First-principles data

| Formula | Symmetry | Theory | Energy of formation [eV/atom] |
|---|---|---|---|
| RbAgRuF6 | P312 | r²SCAN | -2.10 |
| K2TlScBr6 | R3 | r²SCAN+rVV10 | -1.75 |